First-principles data

Formula & Symmetry & Case & Method & Remark & Result \\
\hline
Na2La2Se3S & Cm & - & PBEsol+D3(BJ) & doubtful & electron effective mass 0.49 m_e \\
Al$_{3}$AuRu$_{2}$ & P4/mmm, no. 123 & lattice fixed to that of Ru$_{2}$CuAl$_{3}$ & HSE06 & - & density of states within about 0.2 eV of the Fermi energy 0.167 states/eV per atom \\
Sn3Se4Te2 & P-3m1 & - & optB86b-vdW & - & density of states within about 0.2 eV of the Fermi energy 0.236 states/eV per atom \\
GaAlNa$_{2}$S$_{3}$Te & P1, no. 1 & - & r2SCAN+D3(BJ) & doubtful: it includes the strain energy of another functional's geometry & E$_{form}$ -1.18 eV/atom \\